First-principles data

Task: estimate the r2SCAN meta-GGA result for tetragonal Pt₄Au₅ (space group #139).
Answer: α_sol (flat surface) 24 %, plasmonic FOM (−Re ε/Im ε) at 1550 nm 1.15, R(1550 nm) 87 % and difference in reflectivity between polarization directions at a wavelength of 1550 nm 2 points

Task: estimate the r2SCAN meta-GGA result for Nb2Mn3Ir (space group P63/mmc).
Answer: α_sol (flat surface) 39 %, T_vis (daylight, 10 nm thick film) 15 %, plasmonic FOM (−Re ε/Im ε) at 633 nm 0.00, R(633 nm) 59 %, mean imaginary relative permittivity ε″ due to interband transitions in the 800–2500 nm range 54.4 and mean absorption cross section per unit volume of a small sphere in water at wavelengths from 700 to 1350 nm 3.23 μm² per μm³

Task: estimate the r2SCAN meta-GGA result for Mn5SiB2 (space group I4/mcm).
Answer: α_sol (flat surface) 43 %, T_vis (daylight, 200 nm thick film) 0.00 %, plasmonic FOM (−Re ε/Im ε) at 555 nm 0.15, R(555 nm) 56 % and difference in reflectivity between polarization directions at a wavelength of 555 nm 3 points

Task: estimate the r2SCAN meta-GGA result for orthorhombic Mn₂B₃ (space group #63).
Answer: α_sol (flat surface) 46 %, T_vis (daylight, 10 nm thick film) 25 %, plasmonic FOM (−Re ε/Im ε) at 633 nm 0.00, R(633 nm) 53 %, mean imaginary relative permittivity ε″ due to interband transitions in the 800–2500 nm range 32.2 and mean absorption cross section per unit volume of a small sphere in water at wavelengths from 700 to 1350 nm 5.1 μm² per μm³

Q: What does r2SCAN meta-GGA give for tetragonal Fe₅Si₂B (space group #140)?
A: The α_sol (flat surface) is 44 %, the T_vis (daylight, 200 nm thick film) is 0.00 %, the plasmonic FOM (−Re ε/Im ε) at 555 nm is 0.00 and the R(555 nm) is 53 %.

Task: estimate the GGA-PBEsol result for chalcopyrite ZnGeSb2 (space group I-42d) (wavelength: 633, thickness: 10).
Answer: α_sol (flat surface) 53 %, T_vis (daylight, 10 nm thick film) 27 %, width of the spectral range with hyperbolic behavior 0.00 eV, difference in reflectivity between polarization directions at a wavelength of 633 nm 0 points and CIELAB a* − b* 1.2

Task: estimate the GGA-PBEsol result for zinc-blende HgSe (space group F-43m) (wavelength: 633, thickness: 10).
Answer: α_sol (flat surface) 66 %, T_vis (daylight, 10 nm thick film) 39 %, width of the spectral range with hyperbolic behavior 0.00 eV, difference in reflectivity between polarization directions at a wavelength of 633 nm 0 points and CIELAB a* − b* -7.8

Q: What does r2SCAN meta-GGA give for orthorhombic ScCoSn (space group #62)?
A: The α_sol (flat surface) is 50 %, the T_vis (daylight, 200 nm thick film) is 0.00 %, the plasmonic FOM (−Re ε/Im ε) at 555 nm is 0.00 and the R(555 nm) is 44 %.

Task: estimate the r2SCAN meta-GGA result for tetragonal CaFe₂Si₂ (space group #139).
Answer: α_sol (flat surface) 48 %, T_vis (daylight, 10 nm thick film) 27 %, plasmonic FOM (−Re ε/Im ε) at 633 nm 0.00 and R(633 nm) 50 %

Q: What does r2SCAN meta-GGA give for ZrMnPt6 (space group Fm-3m)?
A: The α_sol (flat surface) is 40 %, the T_vis (daylight, 10 nm thick film) is 12 %, the plasmonic FOM (−Re ε/Im ε) at 633 nm is 0.00, the R(633 nm) is 58 %, the mean imaginary relative permittivity ε″ due to interband transitions in the 800–2500 nm range is 34.7 and the mean absorption cross section per unit volume of a small sphere in water at wavelengths from 700 to 1350 nm is 4.4 μm² per μm³.

Q: What does r2SCAN meta-GGA give for cubic Co₂HfAl (space group #225)?
A: The α_sol (flat surface) is 52 %, the T_vis (daylight, 10 nm thick film) is 27 %, the plasmonic FOM (−Re ε/Im ε) at 633 nm is 0.00, the R(633 nm) is 46 %, the mean imaginary relative permittivity ε″ due to interband transitions in the 800–2500 nm range is 11.5 and the mean absorption cross section per unit volume of a small sphere in water at wavelengths from 700 to 1350 nm is 6.0 μm² per μm³.

Q: What does r2SCAN meta-GGA give for cubic Np₂C₃ (space group #220)?
A: The α_sol (flat surface) is 48 %, the T_vis (daylight, 200 nm thick film) is 0.00 %, the plasmonic FOM (−Re ε/Im ε) at 555 nm is 0.01 and the R(555 nm) is 48 %.

Q: What does r2SCAN meta-GGA give for trigonal TaNb₂VTe₈ (space group #164)?
A: The α_sol (flat surface) is 59 %, the T_vis (daylight, 10 nm thick film) is 49 %, the plasmonic FOM (−Re ε/Im ε) at 633 nm is 0.00, the R(633 nm) is 39 %, the mean imaginary relative permittivity ε″ due to interband transitions in the 800–2500 nm range is 14.8 and the mean absorption cross section per unit volume of a small sphere in water at wavelengths from 700 to 1350 nm is 6.5 μm² per μm³.

Q: What does r2SCAN meta-GGA give for monoclinic Ti₃O₅ (space group #12) (wavelength: 633, thickness: 10)?
A: The α_sol (flat surface) is 64 %, the T_vis (daylight, 10 nm thick film) is 72 %, the width of the spectral range with hyperbolic behavior is 0.31 eV and the difference in reflectivity between polarization directions at a wavelength of 633 nm is 41 points.

Q: What does r2SCAN meta-GGA give for rhombohedral Mg₂CoZn₃ (space group #166)?
A: The α_sol (flat surface) is 35 %, the T_vis (daylight, 200 nm thick film) is 0.00 %, the plasmonic FOM (−Re ε/Im ε) at 555 nm is 0.41 and the R(555 nm) is 64 %.

Q: What does r2SCAN+D4 give for orthorhombic TiS₅ (space group #63)?
A: The α_sol (flat surface) is 61 %, the plasmonic FOM (−Re ε/Im ε) at 633 nm is 0.00, the R(633 nm) is 37 % and the difference in reflectivity between polarization directions at a wavelength of 633 nm is 19 points.

Q: What does r2SCAN meta-GGA give for hexagonal PuVSi₃ (space group #194)?
A: The α_sol (flat surface) is 49 %, the T_vis (daylight, 10 nm thick film) is 22 %, the plasmonic FOM (−Re ε/Im ε) at 633 nm is 0.00, the R(633 nm) is 47 %, the mean imaginary relative permittivity ε″ due to interband transitions in the 800–2500 nm range is 30.7 and the mean absorption cross section per unit volume of a small sphere in water at wavelengths from 700 to 1350 nm is 4.1 μm² per μm³.

Q: What does r2SCAN meta-GGA give for tetragonal Fe₅Ir₄ (space group #139)?
A: The α_sol (flat surface) is 32 %, the T_vis (daylight, 10 nm thick film) is 11 %, the plasmonic FOM (−Re ε/Im ε) at 633 nm is 0.21, the R(633 nm) is 67 %, the mean imaginary relative permittivity ε″ due to interband transitions in the 800–2500 nm range is 72.4 and the mean absorption cross section per unit volume of a small sphere in water at wavelengths from 700 to 1350 nm is 2.8 μm² per μm³.

Task: estimate the r2SCAN meta-GGA result for ScCrC2 (space group P63/mmc).
Answer: α_sol (flat surface) 48 %, T_vis (daylight, 10 nm thick film) 38 %, plasmonic FOM (−Re ε/Im ε) at 633 nm 0.12 and R(633 nm) 52 %

Q: What does r2SCAN+D4 give for trigonal GeSb₄Se₄ (space group #164)?
A: The α_sol (flat surface) is 44 %, the plasmonic FOM (−Re ε/Im ε) at 633 nm is 0.00, the R(633 nm) is 59 % and the difference in reflectivity between polarization directions at a wavelength of 633 nm is 4 points.

Q: What does r2SCAN+D4 give for TiSBr (space group Pmmn)?
A: The α_sol (flat surface) is 68 %.

Task: estimate the GGA-PBEsol result for rhombohedral SrSb₃O₆ (space group #148) (wavelength: 633, thickness: 10).
Answer: α_sol (flat surface) 75 %, T_vis (daylight, 10 nm thick film) 82 %, width of the spectral range with hyperbolic behavior 0.34 eV and difference in reflectivity between polarization directions at a wavelength of 633 nm 8 points